Computed values

crystal & space group & theory & formation energy [eV per atom] \\
\hline
Sn₄Zn₂Se₅Te & P3m1, No. 156 & r2SCAN & -0.41 \\